Compound; Space group; Functional; Result
hexagonal Ta₇YO₁₉; P-6c2, #188; HSE06; calculated bandgap 4.83 eV
hexagonal Sn₄Rh₆Ac; P-6m2, #187; r2SCAN; E_f -0.57 eV per atom
rhombohedral Ti₅CN₄; R-3m, #166; r2SCAN; "ρ(300 K) for 8 nm × 8 nm wire (r2SCAN, SOC-corrected where applicable) 28.2 μΩ-cm; r2SCAN Drude scattering time τ of electrons at 300 K, including any SOC correction 6.1 fs; phonon contribution to the resistivity at 77 K from Ziman's formula with the r2SCAN functional and any spin-orbit coupling (SOC) correction 1.28 μΩ-cm; unscreened free-carrier plasma energy (r2SCAN meta-GGA, any SOC correction included) 6.48 eV; temperature coefficient of the phonon-limited resistivity at 300 K (r2SCAN, with any spin-orbit correction) 0.450 % per K; ratio of worst-direction to best-direction resistivity in r2SCAN, after any SOC correction 1.06"
tetragonal UEr₄C₄; I4/m, #87; r2SCAN; "volumetric mass density 10.24 g/cm^3; decomposition energy (negative if stable) 29 meV/atom; density of states at the Fermi level 0.38 per eV per atom"